- Si₃C (Imm2): DFT (PBEsol) E_form 0.42 eV per atom
- Sn2Ge2PAs3 (C2): DFT (PBEsol) lowest ω_opt(Γ) (< 0 if imaginary) 17.49 cm-1
- CsRbC2N2 (Pmm2): r2SCAN meta-GGA volume 29.1 A^3/atom
- diplatinum silicide (Pt₂Si) (Immm): r2SCAN meta-GGA theoretical density 16.06 g/cc, mean nearest-neighbour (NN) spacing 2.511 angstrom, lattice parameter a 2.906 angstrom, length of lattice vector b 3.010 angstrom, cell length c 9.890 angstrom, average nearest-neighbor distance at the 12-coordinate Pt site 2.807 angstrom [measured: Pt2Si (α, ZrH2 type, I4/mmm): density = 15.196 g/cm³ (at 34 at.% Si, X-ray density)]